Calculated properties

At the HSE06 level, interstitial O in non-crystalline In-Ga oxide of metal ratio In:Ga = 3:1 (at a site where it rests at charge 0 as a peroxide ion, with O bonded to Ga at 1.96 Å, In at 2.20 Å, and O bonded to Ga at 1.88 Å, In at 2.56 Å, Fermi level at the conduction band minimum, against ½O2) (remark: a learned potential made the glass; not checked against measurements, and a related check on crystals missed; one site in one model) shows a defect formation energy, q = 0 of 0.90 eV and a defect formation energy, q = -2 of -0.43 eV.